Calculated properties

compound & system & theory & remark & surface energy per unit area [J m⁻²] \\
\hline
α-ThSi2-type strontium disilicide & (110)-oriented surface, 7.9 Å thick film & PBE+D4 & doubtful: it includes the strain energy of another functional's geometry & 0.85 \\